rev-vdW-DF2 on r2SCAN+rVV10 geometries predicts that the reaction Si-O + H2S → Si-SH + H-O of one molecule with one Si-O bond in Si₃₂P₄O₇₄ supercell representing PSG with Si/P = 8 (mean over 3 typical bonds) (remark: barely checked against measurements; the glass is a bond-switching model; probably about 0.2 eV too low, to judge by coupled cluster on molecules) has an E(TS) − E(free molecule) − E(empty glass) of 2.19 eV and a reaction barrier measured from the molecule's most stable state beside the bond of 1.77 eV.
r2SCAN on r2SCAN+rVV10 geometries predicts that the reaction Al-O + H2 → Al-H + H-O of one molecule with one Al-O bond in non-crystalline Al₃O₃N (at one 1.79 Å bond picked as typical, with the attacked Al bonded to 2 O and 2 N, and the leaving O to 3 Al at angles of 119° and 139° to the bond) (remark: barely checked against measurements; a learned potential made the glass; other bonds change too; probably about 0.2 eV too low, to judge by coupled cluster on molecules; the search is unsure in glasses with a metal; the attacked bond doesn't fully break) has an E(TS) − E(free molecule) − E(empty glass) of 2.84 eV.
RPBE//r2SCAN+rVV10 predicts that the reaction O-W(NtBu)2(NMe2)* + O3 → O-W(NtBu)2(NMeCH2-OOOH)* (oxidant's insertion; following O-H* + W(NtBu)2(NMe2)2 → O-W(NtBu)2(NMe2)* + HNMe2; the grafted W is bonded to one O of the surface) on α-cristobalite SiO₂(101) surface with a single-silanol density of 4.9 nm⁻² (1.63 nm² cell) (remark: not checked against measurements; a higher saddle may lie on the way; a lower path may exist; one determinant describes ozone poorly) has a transition-state energy relative to the separated reactants of 0.16 eV and an activation energy for the back reaction of 1.30 eV.
PBE0-D3(BJ) on r2SCAN+rVV10 geometries gives the reaction Ge-Se + H2O → Ge-OH + H-Se of one molecule with one Ge-Se bond in non-crystalline GeSe₂ (at one 2.34 Å bond picked for a low transition state, with the attacked Ge bonded to 4 Se, and the leaving Se to 2 Ge at an angle of 103° to the bond) (remark: barely checked against measurements; a learned potential made the glass; probably about 0.2 eV too low, to judge by coupled cluster on molecules; the highest of 2 saddles) an E(TS) − E(free molecule) − E(empty glass) of 0.47 eV and a reaction barrier measured from the molecule's most stable state beside the bond of 0.37 eV.
r2SCAN+rVV10 gives the reaction Sn-O + H2 → Sn-H + H-O of one molecule with one Sn-O bond in non-crystalline ZnSnO₃ (mean over 2 typical bonds) (remark: barely checked against measurements; a learned potential made the glass; probably about 0.2 eV too low, to judge by coupled cluster on molecules; the search is unsure in glasses with a metal; reducing the cations instead may be far more favourable; many such bonds gave no path; the molecule may have easier ways to react; at some sites the attacked bond doesn't fully break) an E(TS) − E(free molecule) − E(empty glass) of 1.81 eV.
rev-vdW-DF2 on r2SCAN+rVV10 geometries gives the reaction B-N + H2S → B-SH + H-N of one molecule with one B-N bond in amorphous sp²-bonded BN (at one 1.41 Å bond picked for a low transition state, with the attacked B bonded to 3 N, and the leaving N to 3 B at angles of 112° and 123° to the bond) (remark: barely checked against measurements; the glass is a bond-switching model; other bonds change too; probably about 0.2 eV too low, to judge by coupled cluster on molecules; the highest of 2 saddles; the attacked bond doesn't fully break) an E(TS) − E(free molecule) − E(empty glass) of 0.00 eV and a reaction barrier measured from the molecule's most stable state beside the bond of 0.49 eV.
PBE0-D3(BJ) on r2SCAN+rVV10 geometries predicts that the reaction As-As + H2 → As-H + H-As of one molecule with one As-As bond in non-crystalline As₂Se₃ (mean over 2 typical bonds) (remark: barely checked against measurements; a learned potential made the glass; probably about 0.2 eV too low, to judge by coupled cluster on molecules; many such bonds gave no path) has an E(TS) − E(free molecule) − E(empty glass) of 1.90 eV and a reaction barrier measured from the molecule's most stable state beside the bond of 1.85 eV.
r2SCAN on r2SCAN+rVV10 geometries gives the reaction Si-H + HBr → Si-Br + H2 of one molecule with one Si-H bond in hydrogenated amorphous silicon carbide (SiC:H) with 42% H (modelled as Si40C44H60) (at one 1.49 Å bond picked as typical, with the attacked Si bonded to 2 H and 2 C, and the leaving H to 1 Si) (remark: barely checked against measurements; the glass is a bond-switching model; probably about 0.2 eV too low, to judge by coupled cluster on molecules) an E(TS) − E(free molecule) − E(empty glass) of 1.89 eV and a reaction barrier measured from the molecule's most stable state beside the bond of 1.14 eV.
r2SCAN on r2SCAN+rVV10 geometries predicts that the reaction W-O + HBr → W-Br + H-O of one molecule with one W-O bond in non-crystalline WO₃ (at one 1.69 Å bond picked as typical, with the attacked W bonded to 5 O, and the leaving O to 1 W) (remark: barely checked against measurements; a learned potential made the glass; its cells are open ones, with large voids; probably about 0.2 eV too low, to judge by coupled cluster on molecules; the search is unsure in glasses with a metal; the attacked bond doesn't fully break) has an E(TS) − E(free molecule) − E(empty glass) of 0.88 eV and a reaction barrier measured from the molecule's most stable state beside the bond of 1.09 eV.
PBE0-D3(BJ) on r2SCAN+rVV10 geometries predicts that the reaction Si-O + HBr → Si-Br + H-O of one molecule with one Si-O bond in organosilica glass (SiCOH) with Si:CH3 = 3:1 (model composition Si₃₀C₁₀O₅₅H₃₀) (at one 1.62 Å bond picked as typical, with the attacked Si bonded to 4 O, and the leaving O to 2 Si at an angle of 137° to the bond) (remark: barely checked against measurements; the glass is a bond-switching model; probably about 0.2 eV too low, to judge by coupled cluster on molecules; the attacked bond doesn't fully break) has an E(TS) − E(free molecule) − E(empty glass) of 1.38 eV and a reaction barrier measured from the molecule's most stable state beside the bond of 1.38 eV.
r2SCAN+rVV10 predicts that the reaction Ge-S + H2 → Ge-H + H-S of one molecule with one Ge-S bond in non-crystalline GeS₂ (at one 2.26 Å bond picked as typical, with the attacked Ge bonded to 4 S, and the leaving S to 2 Ge at an angle of 83° to the bond) (remark: barely checked against measurements; a learned potential made the glass; probably about 0.2 eV too low, to judge by coupled cluster on molecules) has an E(TS) − E(free molecule) − E(empty glass) of 2.02 eV and a reaction barrier measured from the molecule's most stable state beside the bond of 2.06 eV.
r2SCAN+rVV10 gives the reaction Si-O + NH3 → Si-NH2 + H-O of one molecule with one Si-O bond in non-crystalline Y₂Si₂O₇ (at one 1.64 Å bond picked as typical, with the attacked Si bonded to 4 O, and the leaving O to 2 Si and 1 Y at angles of 101° and 121° to the bond) (remark: barely checked against measurements; a learned potential made the glass; other bonds change too; probably about 0.2 eV too low, to judge by coupled cluster on molecules; the search is unsure in glasses with a metal; the highest of 2 saddles; includes a lasting rearrangement of the glass) an E(TS) − E(free molecule) − E(empty glass) of 2.38 eV.
r2SCAN on r2SCAN+rVV10 geometries predicts that the reaction Ta-N + CH3OH → Ta-OCH3 + H-N of one molecule with one Ta-N bond in amorphous Ta3N5 (at one 2.11 Å bond picked for a low transition state, with the attacked Ta bonded to 6 N, and the leaving N to 4 Ta at angles of 95°, 119° and 148° to the bond) (remark: barely checked against measurements; a learned potential made the glass; other bonds change too; probably about 0.2 eV too low, to judge by coupled cluster on molecules; the search is unsure in glasses with a metal; the attacked bond doesn't fully break) has an E(TS) − E(free molecule) − E(empty glass) of 1.72 eV and a reaction barrier measured from the molecule's most stable state beside the bond of 0.59 eV.
rev-vdW-DF2//r2SCAN+rVV10 gives the etch step (*Si)2SiCl2 + Br(g) → (*Si)SiBrCl2 + *Si• (Br• breaking the Si-Si back bond; once the site has reacted with 1 Cl2) on Si(100)-(2×1) passivated with one Cl per dimer atom (two per dimer) (1.18 nm² cell) (remark: r2SCAN+rVV10 missed its lab check on barriers; includes the strain of a crowded layer; semilocal DFT tends to lower or remove radicals' barriers; the path was followed in a higher electronic state; without the halogen atom's spin-orbit coupling) a transition-state energy relative to the separated reactants of -0.34 eV.
PBE0-D3(BJ) on r2SCAN+rVV10 geometries gives the reaction Si-Si + H2 → Si-H + H-Si of one molecule with one Si-Si bond in x = 1.5 composition of a-SiOₓ modeled by Si₄₄O₆₆ (at one 2.41 Å bond picked as typical, with the attacked Si bonded to 4 Si, and the leaving Si to 2 O and 2 Si at angles of 102°, 110° and 118° to the bond) (remark: barely checked against measurements; the glass is a bond-switching model; other bonds change too; probably about 0.2 eV too low, to judge by coupled cluster on molecules) an E(TS) − E(free molecule) − E(empty glass) of 2.20 eV and a reaction barrier measured from the molecule's most stable state beside the bond of 2.37 eV.
r2SCAN+rVV10 predicts that the reaction Ge-O + HBr → Ge-Br + H-O of one molecule with one Ge-O bond in amorphous GeO2 (at one 1.75 Å bond picked as typical, with the attacked Ge bonded to 4 O, and the leaving O to 2 Ge at an angle of 135° to the bond) (remark: barely checked against measurements; a learned potential made the glass; other bonds change too; probably about 0.2 eV too low, to judge by coupled cluster on molecules; the highest of 2 saddles; the attacked bond doesn't fully break) has an E(TS) − E(free molecule) − E(empty glass) of 0.54 eV and a reaction barrier measured from the molecule's most stable state beside the bond of 1.01 eV.
rev-vdW-DF2//r2SCAN+rVV10 predicts that the etch step (*N)SiF3 + HF(g) + H2O(g) → *NH + H2O(g) + SiF4(g) (HF breaking the last Si-N back bond, with H2O as the proton's relay; once the site has reacted with 2 HF) on (0001) surface of β-Si₃N₄ terminated by OH (6.0 nm⁻²) and NH (6.0 nm⁻²) (1.50 nm² cell) (remark: r2SCAN+rVV10 missed its lab check on barriers; the reference surface relaxed to a lower form; the surface is metastable, as it has a lower form) has a transition-state energy relative to the separated reactants of 0.06 eV and a reverse barrier from the adsorbed products of 1.61 eV.
PBE0-D3(BJ) on r2SCAN+rVV10 geometries gives the reaction Si-O + NH3 → Si-NH2 + H-O of one molecule with one Si-O bond in amorphous Zn2SiO4 (at one 1.63 Å bond picked as typical, with the attacked Si bonded to 4 O, and the leaving O to 1 Si and 2 Zn at angles of 124° and 129° to the bond) (remark: barely checked against measurements; a learned potential made the glass; other bonds change too; probably about 0.2 eV too low, to judge by coupled cluster on molecules; the search is unsure in glasses with a metal; the attacked bond doesn't fully break; counted from a lower form of the glass) an E(TS) − E(free molecule) − E(empty glass) of 1.97 eV.
r2SCAN+rVV10 gives the reaction Si-O + H2 → Si-H + H-O of one molecule with one Si-O bond in non-crystalline ZrSiO₄ (lowest found in a search over such bonds) (remark: barely checked against measurements; a learned potential made the glass; probably about 0.2 eV too low, to judge by coupled cluster on molecules; the search is unsure in glasses with a metal; the attacked bond doesn't fully break) an E(TS) − E(free molecule) − E(empty glass) of 1.34 eV.
r2SCAN on r2SCAN+rVV10 geometries predicts that the reaction Ge-Ge + HCl → Ge-Cl + H-Ge of one molecule with one Ge-Ge bond in non-crystalline GeSe (at one 2.5 Å bond picked as typical, with the attacked Ge bonded to 3 Se and 1 Ge, and the leaving Ge to 4 Ge at angles of 82°, 107° and 112° to the bond) (remark: barely checked against measurements; a learned potential made the glass; other bonds change too; probably about 0.2 eV too low, to judge by coupled cluster on molecules) has an E(TS) − E(free molecule) − E(empty glass) of 1.92 eV and a reaction barrier measured from the molecule's most stable state beside the bond of 1.10 eV.
r2SCAN+rVV10 predicts that the reaction Sr-O + H2 → Sr-H + H-O of one molecule with one Sr-O bond in non-crystalline SrTiO₃ (at one 2.55 Å bond picked for a low transition state, with the attacked Sr bonded to 8 O, and the leaving O to 2 Ti and 2 Sr at angles of 99°, 118° and 155° to the bond) (remark: barely checked against measurements; a learned potential made the glass; other bonds change too; probably about 0.2 eV too low, to judge by coupled cluster on molecules; the search is unsure in glasses with a metal; reducing the cations instead may be far more favourable; the attacked bond doesn't fully break) has an E(TS) − E(free molecule) − E(empty glass) of 0.44 eV and a reaction barrier measured from the molecule's most stable state beside the bond of 0.14 eV.
r2SCAN on r2SCAN+rVV10 geometries predicts that the reaction Si-N + HBr → Si-Br + H-N of one molecule with one Si-N bond in amorphous SiOCN with 11% H (modelled as Si40O40N18C10H14) (at one 1.69 Å bond picked for a low transition state, with the attacked Si bonded to 2 O and 2 N, and the leaving N to 1 H and 2 Si at angles of 117° and 135° to the bond) (remark: barely checked against measurements; the glass is a bond-switching model; probably about 0.2 eV too low, to judge by coupled cluster on molecules; the highest of 2 saddles; the attacked bond doesn't fully break) has an E(TS) − E(free molecule) − E(empty glass) of 0.38 eV and a reaction barrier measured from the molecule's most stable state beside the bond of 0.54 eV.
r2SCAN+rVV10 predicts that the reaction Si-N + HCl → Si-Cl + H-N of one molecule with one Si-N bond in silicon-rich hydrogenated amorphous silicon nitride (SiN:H) with 13% H (modelled as Si52N56H16) (at one 1.75 Å bond picked as typical, with the attacked Si bonded to 1 H and 3 N, and the leaving N to 3 Si at angles of 108° and 133° to the bond) (remark: barely checked against measurements; the glass is a bond-switching model; probably about 0.2 eV too low, to judge by coupled cluster on molecules; the highest of 2 saddles) has an E(TS) − E(free molecule) − E(empty glass) of 1.83 eV and a reaction barrier measured from the molecule's most stable state beside the bond of 0.67 eV.
r2SCAN on r2SCAN+rVV10 geometries gives the reaction P=O + H2 → P(H)-OH of one molecule with one P=O bond in borophosphosilicate glass with three B and two P to 14 Si (modelled as Si28B6P4O75) (at one 1.46 Å bond picked for a low transition state, with the attacked P bonded to O at 1.46, O at 1.56, O at 1.57 and O at 1.58 Å, and the double bond's O to 1 P) (remark: barely checked against measurements; the glass is a bond-switching model; other bonds change too; probably about 0.2 eV too low, to judge by coupled cluster on molecules; the highest of 2 saddles) an E(TS) − E(free molecule) − E(empty glass) of 1.54 eV and a reaction barrier measured from the molecule's most stable state beside the bond of 1.24 eV.
r2SCAN on r2SCAN+rVV10 geometries predicts that the reaction Zr-O + NH3 → Zr-NH2 + H-O of one molecule with one Zr-O bond in amorphous Zr2Al2O7 (at one 2.02 Å bond picked as typical, with the attacked Zr bonded to 7 O, and the leaving O to 1 Al and 2 Zr at angles of 106° and 121° to the bond) (remark: barely checked against measurements; a learned potential made the glass; other bonds change too; probably about 0.2 eV too low, to judge by coupled cluster on molecules; the search is unsure in glasses with a metal; the attacked bond doesn't fully break; includes a lasting rearrangement of the glass) has an E(TS) − E(free molecule) − E(empty glass) of 3.62 eV.
r2SCAN+rVV10 predicts that the reaction Si-N + HCl → Si-Cl + H-N of one molecule with one Si-N bond in non-crystalline Si₄O₅N₂ (at one 1.75 Å bond picked for a low transition state, with the attacked Si bonded to 2 O and 2 N, and the leaving N to 3 Si at angles of 115° and 129° to the bond) (remark: barely checked against measurements; a learned potential made the glass; probably about 0.2 eV too low, to judge by coupled cluster on molecules; the attacked bond doesn't fully break) has an E(TS) − E(free molecule) − E(empty glass) of 0.05 eV and a reaction barrier measured from the molecule's most stable state beside the bond of 0.53 eV.
r2SCAN on r2SCAN+rVV10 geometries predicts that the reaction Al-O + HF → Al-F + H-O of one molecule with one Al-O bond in non-crystalline MgAl₂O₄ (at one 1.76 Å bond picked for a low transition state, with the attacked Al bonded to 4 O, and the leaving O to 2 Al and 1 Mg at angles of 109° and 151° to the bond) (remark: barely checked against measurements; a learned potential made the glass; other bonds change too; probably about 0.2 eV too low, to judge by coupled cluster on molecules; the search is unsure in glasses with a metal; the attacked bond doesn't fully break; a higher saddle may lie on the way) has an E(TS) − E(free molecule) − E(empty glass) of -0.32 eV.
PBE0-D3(BJ) on r2SCAN+rVV10 geometries predicts that the reaction Hf-O + H2 → Hf-H + H-O of one molecule with one Hf-O bond in non-crystalline HfAl₂O₅ (at one 2 Å bond picked as typical, with the attacked Hf bonded to 7 O, and the leaving O to 1 Al and 2 Hf at angles of 103° and 121° to the bond) (remark: barely checked against measurements; a learned potential made the glass; probably about 0.2 eV too low, to judge by coupled cluster on molecules; the search is unsure in glasses with a metal; the attacked bond doesn't fully break) has an E(TS) − E(free molecule) − E(empty glass) of 2.08 eV.
r2SCAN+rVV10 gives the reaction Sb(CH3)3(g) → Sb(CH3)2* + CH3* (dissociative adsorption) at the two atoms of one dimer (bare As and bare As) on GaAs(001)-β2(2×4), clean (the dimer is a top one, 2.55 nm² cell) (remark: this method missed its lab check on barriers; a higher saddle may lie on the way) a transition-state energy relative to the separated reactants of 1.95 eV and an activation energy for the back reaction of 1.10 eV.
r2SCAN+rVV10 predicts that the reaction Si-C + H2 → Si-H + H-C of one molecule with one Si-C bond in a-SiCN:H with 21 at.% H (modeled as Si₄₆N₃₂C₂₆H₂₈) (at one 1.9 Å bond picked as typical, with the attacked Si bonded to 3 N and 1 C, and the leaving C to 1 H and 3 Si at angles of 87°, 123° and 136° to the bond) (remark: barely checked against measurements; the glass is a bond-switching model; other bonds change too; this glass's gap and easiest reactions may be those of defects; probably about 0.2 eV too low, to judge by coupled cluster on molecules) has an E(TS) − E(free molecule) − E(empty glass) of 2.95 eV and a reaction barrier measured from the molecule's most stable state beside the bond of 2.81 eV.
rev-vdW-DF2 on r2SCAN+rVV10 geometries gives the reaction Si-C + HBr → Si-Br + H-C of one molecule with one Si-C bond in organosilicate glass (SiCOH) with 25% of the bridging O atoms replaced by CH₂ (Si₃₂C₁₆O₄₈H₃₂ supercell) (at one 1.87 Å bond picked for a low transition state, with the attacked Si bonded to 2 O and 2 C, and the leaving C to 2 H and 2 Si at angles of 109°, 110° and 111° to the bond) (remark: barely checked against measurements; the glass is a bond-switching model; probably about 0.2 eV too low, to judge by coupled cluster on molecules; the highest of 2 saddles) an E(TS) − E(free molecule) − E(empty glass) of 0.90 eV and a reaction barrier measured from the molecule's most stable state beside the bond of 1.39 eV.
rev-vdW-DF2//r2SCAN+rVV10 gives the reaction CH4(g) → CH3* + H* (dissociative adsorption; CH3 goes to the In rest atom and H to the In adatom) at an adatom and the nearest rest atom (bare In and bare In) on clean InN(0001)-2×2 with In adatoms (1.30 nm² cell) (remark: r2SCAN+rVV10 missed its lab check on barriers; its electronic state is in doubt; the path was followed in a higher electronic state) a transition-state energy relative to the separated reactants of 1.50 eV and an activation energy for the back reaction of 1.66 eV.